DFT results

Calculations on K2TaVO6 in P4mm with PBE yield a cell volume per atom of 15 Å³/atom.
Calculations on NbSiO4 in P2 with MACE-MPA-0 (machine-learned potential) yield a cell volume per atom of 18 Å³/atom.
Calculations on ClNNa2 in P-6m2 with PBE yield a cell volume per atom of 20 Å³/atom.
Calculations on BaCrSb2 in I4/mmm with PET-OMat-S (machine-learned potential) (remark: not the ground state) yield a cell volume per atom of 31 Å³/atom.